DFT results

Compound	Symmetry	Case	Theory	Result
Nb2Ir2InSb	#122	Mössbauer hyperfine parameters of 193Ir	DFT (r2SCAN)	Ir isomer shift δ (vs. Ir metal) 1.03 mm/s
Hg2IrBr8	C2/m	193Ir Mössbauer spectrum	r2SCAN+rVV10	Ir isomer shift δ (vs. Ir metal) -1.15 mm/s
MgIr4Al3	#123	Mössbauer hyperfine parameters of 193Ir	DFT (r2SCAN)	Ir isomer shift δ (vs. Ir metal) -0.43 mm/s
6H-perovskite Ba3TiIr2O9	-	Mössbauer hyperfine parameters of 193Ir	DFT (r2SCAN)	Ir isomer shift δ (vs. Ir metal) -1.01 mm/s
Ba2Rh3IrSb4	#115	Mössbauer hyperfine parameters of 193Ir	DFT (r2SCAN)	Ir isomer shift δ (vs. Ir metal) -0.80 mm/s
Ir2CuSi	#225	Mössbauer hyperfine parameters of 193Ir	DFT (r2SCAN)	Ir isomer shift δ (vs. Ir metal) -0.96 mm/s; Ir Mössbauer ΔEQ 0.00 mm/s
CaIrZnGa	#36	Mössbauer hyperfine parameters of 193Ir	DFT (r2SCAN)	Ir isomer shift δ (vs. Ir metal) 0.93 mm/s
ZrNi4Ir	#216	Mössbauer hyperfine parameters of 193Ir	DFT (r2SCAN)	Ir isomer shift δ (vs. Ir metal) 0.40 mm/s; Ir Mössbauer ΔEQ 0.00 mm/s
Mo2CoIr	#25	Mössbauer hyperfine parameters of 193Ir	DFT (r2SCAN)	Ir isomer shift δ (vs. Ir metal) 1.50 mm/s
BiIrBr6	#5	Mössbauer hyperfine parameters of 193Ir	r2SCAN+rVV10	Ir isomer shift δ (vs. Ir metal) -1.99 mm/s
Ti3Ni2IrGa3	#189	Mössbauer hyperfine parameters of 193Ir	DFT (r2SCAN)	Ir isomer shift δ (vs. Ir metal) 0.10 mm/s
Ba2AgIrO6	Fm-3m	193Ir Mössbauer spectrum	DFT (r2SCAN)	Ir isomer shift δ (vs. Ir metal) 0.93 mm/s; Ir Mössbauer ΔEQ 0.00 mm/s
CeIrIn2	#63	Mössbauer hyperfine parameters of 193Ir	DFT (r2SCAN)	Ir isomer shift δ (vs. Ir metal) 0.41 mm/s
CaIrIn3Ga	#51	Mössbauer hyperfine parameters of 193Ir	DFT (r2SCAN)	Ir isomer shift δ (vs. Ir metal) -0.33 mm/s
CaIrGaSn	#12	Mössbauer hyperfine parameters of 193Ir	DFT (r2SCAN)	Ir isomer shift δ (vs. Ir metal) 0.34 mm/s
IrIn6	#123	Mössbauer hyperfine parameters of 193Ir	DFT (r2SCAN)	Ir isomer shift δ (vs. Ir metal) -0.21 mm/s
Mg4RhIrSn2	#187	Mössbauer hyperfine parameters of 193Ir	DFT (r2SCAN)	Ir isomer shift δ (vs. Ir metal) 0.01 mm/s
La4IrPt	#12	Mössbauer hyperfine parameters of 193Ir	DFT (r2SCAN)	Ir isomer shift δ (vs. Ir metal) 3.33 mm/s
SrMgIr	#62	Mössbauer hyperfine parameters of 193Ir	DFT (r2SCAN)	Ir isomer shift δ (vs. Ir metal) 1.57 mm/s
Y2IrAgAl4	#38	Mössbauer hyperfine parameters of 193Ir	DFT (r2SCAN)	Ir isomer shift δ (vs. Ir metal) 0.69 mm/s
Sc2IrGa2	#127	Mössbauer hyperfine parameters of 193Ir	DFT (r2SCAN)	Ir isomer shift δ (vs. Ir metal) 0.03 mm/s
EuIrAl4Si2	#123	Mössbauer hyperfine parameters of 193Ir	DFT (r2SCAN)	Ir isomer shift δ (vs. Ir metal) 1.15 mm/s
CaLa3Ir	#2	Mössbauer hyperfine parameters of 193Ir	DFT (r2SCAN)	Ir isomer shift δ (vs. Ir metal) 3.65 mm/s
IrPt2Zn5	#139	Mössbauer hyperfine parameters of 193Ir	DFT (r2SCAN)	Ir isomer shift δ (vs. Ir metal) -0.45 mm/s